| Crystal | Symmetry | System | Functional | Remark | Result |
|---|---|---|---|---|---|
| Cs2NaInCl6 | Fm-3m | +0.8% biaxial strain in the (001) plane | PBEsol | - | volume 29.2 A^3/atom |
| ordered Ba0.5Sr0.5ZrO3 | Amm2 | uniaxial strain ε = -2.4% along [001] | rigid-ion Morse (force field) | doubtful | strain energy per atom 6.168 meV atom⁻¹; uniaxial normal stress (compression negative) -5.656 GPa |